- Ti₈CoNi₃ (C2/m): r2SCAN meta-GGA computed Eg 0.00 eV
- Cs₂Mn₃Se₄ (Ibam), neutral Mn monovacancy (site 1 of 2), calculated in a cell of 36 atoms: r2SCAN meta-GGA (remark: not the ground state) avg. 1NN radial relaxation around the defect (+ outward, − inward) 0.185 Å, max. displacement of host atoms 0.247 Å
- (010)-oriented ordered ZnS₀.₂Se₀.₄Te₀.₄ surface (Cm), 4.1 Å thick: HISS computed Eg (direct) 3.773 eV
- CsO3Br (R3m), (11-20) surface, 9.7 Å film: DFT (PBEsol) IP 6.62 eV